Simulation summary

formula & symmetry & theory & result \\
\hline
zeta-Mn2N & No. 60 & DFT-r2SCAN & manganese 3d density of states at the Fermi energy per eV per manganese atom 0.40; nitrogen 2p density of states at the Fermi energy per eV per nitrogen atom 0.090 \\
Ce2Co15Ga2 & No. 166 & DFT-r2SCAN & cerium 5d density of states at the Fermi energy per eV per cerium atom 0.33; cerium 4f density of states at the Fermi energy per eV per cerium atom 1.28; cobalt 3d density of states at the Fermi energy per eV per cobalt atom 0.56; gallium 4s density of states at the Fermi energy per eV per gallium atom 0.035; gallium 4p density of states at the Fermi energy per eV per gallium atom 0.25 \\
Al5BaCuNi & No. 44 & DFT-r2SCAN & barium 5d density of states at the Fermi energy per eV per barium atom 0.32; nickel 3d density of states at the Fermi energy per eV per nickel atom 0.31; copper 3d density of states at the Fermi energy per eV per copper atom 0.070; aluminum 3p density of states at the Fermi energy per eV per aluminum atom 0.25 \\
YScAg & I4mm & DFT-r2SCAN & yttrium 4d density of states at the Fermi energy per eV per yttrium atom 0.81; scandium 3d density of states at the Fermi energy per eV per scandium atom 0.87; silver 4d density of states at the Fermi energy per eV per silver atom 0.062 \\
B6BaIr12 & No. 166 & DFT-r2SCAN & barium 5d density of states at the Fermi energy per eV per barium atom 0.21; iridium 5d density of states at the Fermi energy per eV per iridium atom 0.95; boron 2p density of states at the Fermi energy per eV per boron atom 0.11 \\
AsPd6 & No. 123 & DFT-r2SCAN & palladium 4d density of states at the Fermi energy per eV per palladium atom 0.49; arsenic 4s density of states at the Fermi energy per eV per arsenic atom 0.10; arsenic 4p density of states at the Fermi energy per eV per arsenic atom 0.39 \\
AlRu2Y2 & No. 71 & DFT-r2SCAN & yttrium 4d density of states at the Fermi energy per eV per yttrium atom 0.44; ruthenium 4d density of states at the Fermi energy per eV per ruthenium atom 0.92; aluminum 3p density of states at the Fermi energy per eV per aluminum atom 0.22 \\
Zr2MnCoIr2Al2 & P-4m2 & DFT-r2SCAN & zirconium 4d density of states at the Fermi energy per eV per zirconium atom 0.26; manganese 3d density of states at the Fermi energy per eV per manganese atom 0.40; cobalt 3d density of states at the Fermi energy per eV per cobalt atom 0.18; iridium 5d density of states at the Fermi energy per eV per iridium atom 0.20; aluminum 3p density of states at the Fermi energy per eV per aluminum atom 0.18 \\